| crystal | symmetry | system | theory | remark | E$_{vac}$ − E$_{F}$ [eV] | measured |
|---|---|---|---|---|---|---|
| NiPtBa$_{6}$ | P$\bar{3}$1c, no. 163 | (10$\bar{1}$0) surface, 13.2 Å thick film | r²SCAN+rVV10 | - | 2.37 | - |
| Al$_{2}$InTi$_{3}$ | P4/mmm, no. 123 | (110) surface, 8.1 Å thick film | r²SCAN+D3(BJ)-ATM | - | 4.12 | - |
| Hf2Ta3Si4 | P21/c | (100) surface, 12.8 Å film | HSE06 | - | 4.72 | - |
| Nb$_{5}$S$_{4}$ | I4/m, no. 87 | (101) surface, 12.5 Å thick film | GGA-PBEsol | - | 3.71 | - |
| YScSe2 | P-3m1 | (11-20) surface, 9.5 Å film | r²SCAN+SOC | - | 2.80 | - |
| InAuMgCa | - | (110) film, thickness t ≈ 12 Å (ordered-cell indices) | optB88-vdW | - | 4.12 | - |
| Hf$_{6}$CN$_{2}$ | P$\bar{3}$1m, no. 162 | (11$\bar{2}$0) surface, 5.6 Å thick film | rev-vdW-DF2 | - | 3.48 | - |
| Ag$_{3}$W$_{5}$ | Immm, no. 71 | (100) surface, 8.3 Å thick film | rev-vdW-DF2 | - | 4.41 | - |
| RhIrW$_{2}$ | P4/mmm, no. 123 | (110) surface, 7.7 Å thick film | r²SCAN+SOC | - | 4.78 | - |
| GdB$_{2}$ | P6/mmm, no. 191 | (11$\bar{2}$0) surface, 6.5 Å thick film | GGA-PBEsol | - | 2.55 | - |
| Au$_{3}$Ge$_{2}$ | P$\bar{1}$, no. 2 | (100) surface, 14.7 Å thick film | BEEF-vdW | - | 4.81 | - |
| WTiN | I4$_{1}$md, no. 109 | (110) surface, 7.4 Å thick film | r²SCAN | - | 3.56 | - |
| CrV$_{3}$ | Immm, no. 71 | (010) surface, 4.1 Å thick film | r²SCAN | - | 4.70 | - |
| CuFe$_{3}$Sc$_{2}$ | P6$_{3}$/mmc, no. 194 | (10$\bar{1}$0) surface, 4.2 Å thick film | r²SCAN+rVV10 | - | 3.30 | - |
| RhCu2Al3 | P4/mmm | (101) surface, 11.4 Å film | rev-vdW-DF2 | - | 4.52 | - |
| SnRh$_{2}$Ti | I4/mmm, no. 139 | (100) surface, 4.1 Å thick film | r²SCAN | - | 4.45 | - |
| Nb$_{2}$ZrCN$_{2}$ | P$\bar{3}$m1, no. 164 | (10$\bar{1}$0) surface, 5.5 Å thick film | optB88-vdW | - | 4.45 | - |
| Ni$_{6}$Y$_{2}$B | - | (111) film, thickness t ≈ 9 Å (ordered-cell indices) | SCAN+rVV10 | - | 3.84 | - |
| NiCoRu | C2/m, no. 12 | (100) surface, 15.7 Å thick film | HISS | doubtful | 3.83 | - |
| Sr3RhIn3Sn2 | P-62m | (10-10) surface, 13.3 Å film | r²SCAN+SOC | - | 3.07 | - |
| IrRu$_{5}$ | P$\bar{6}$2m, no. 189 | (10$\bar{1}$0) surface, 8.1 Å thick film | HSE06 | - | 4.32 | - |
| Sr4RhAg | - | (010) film, about 14 Å thick (on the ordered crystal's own axes), with Ca for the outermost Sr | r²SCAN | - | 2.81 | - |
| La$_{4}$SrSe$_{5}$ | I4/mmm, no. 139 | (110) surface, 12.1 Å thick film | r²SCAN | - | 2.30 | - |
| IrNbSr | P4/nmm, no. 129 | (100) surface, 4.5 Å thick film | r²SCAN+D3(BJ) | - | 2.39 | - |
| Mn$_{3}$Sb | - | (111) film, roughly 9 Å in thickness, outermost Mn sites occupied by Rh | r²SCAN | doubtful | 4.56 | - |
| IrCr | P$\bar{6}$m2, no. 187 | (11$\bar{2}$0) surface, 4.0 Å thick film | r²SCAN+SOC | - | 4.08 | - |
| Sc$_{5}$GeS$_{5}$ | C2/m, no. 12 | (100) surface, 11.0 Å thick film | LDA | - | 3.93 | - |
| rocksalt USb | - | (001) surface, 15.2 Å thick film | LDA | - | 4.01 | - |
| rutile VO$_{2}$ | - | (101) surface, 7.2 Å thick film | r²SCAN | - | 5.13 | VO2 (P21/c): work function = 4.81 eV |
| Rh2NiIn3 | P-3m1 | (10-10) surface, 11.6 Å film | WC | - | 4.18 | - |
| AlAuCaSr | Amm2, no. 38 | (110) surface, 9.4 Å thick film | HSE06 | - | 3.01 | - |
| ordered Rb$_{0.5}$K$_{1.5}$NaAs | P3m1, no. 156 | (11$\bar{2}$0) surface, 13.3 Å thick film | LDA | doubtful | 2.94 | - |